With PBEsol on HSE06 geometries, we obtain for a defect pair of O-site F and O-site F (FO–FO) in sapphire (Al2O3) (charge -1, spin 1/2, about C1 symmetry, nucleus: O with 3 Al at 1.82 to 1.89 Å, 2.45 Å from the atom with the most spin) (remark: this charge is never the stable one) an isotropic ¹⁷O hyperfine constant A_iso of -75.0 MHz, an electron–nuclear dipolar coupling constant T for ¹⁷O (A∥ = A_iso + 2T) of -5.78 MHz, a C_Q(¹⁷O) of 2.87 MHz and an atomic spin population (Voronoi partitioning) of 0.047 electrons. Calculations on a defect pair of O-site Cl and Zr-site Y (ClO–YZr) in monoclinic ZrO2 (charge +1, spin 1/2, on the O site with 3 Zr at a mean 2.09 Å, about C1 symmetry, nucleus: O with 3 Zr at 2.21 to 2.30 Å and 1 Cl at 2.37 Å, with the most spin) with PBEsol on HSE06 geometries (remark: this charge is never the stable one) yield an isotropic ¹⁷O hyperfine constant A_iso of -25.5 MHz, an electron–nuclear dipolar coupling constant T for ¹⁷O (A∥ = A_iso + 2T) of -86.4 MHz, a C_Q(¹⁷O) of -8.81 MHz and an atomic spin population (Voronoi partitioning) of 0.568 electrons. With PBEsol on HSE06 geometries, we obtain for Hf-site Pb (PbHf) in monoclinic HfO2 (space group P21/c, No. 14) (charge +1, spin 1/2, about C1 symmetry, nucleus: O with 3 Hf at 2.04 to 2.16 Å, 2.66 Å from the atom with the most spin) an isotropic ¹⁷O hyperfine constant A_iso of -6.97 MHz, an electron–nuclear dipolar coupling constant T for ¹⁷O (A∥ = A_iso + 2T) of -13.6 MHz and an atomic spin population (Voronoi partitioning) of 0.087 electrons.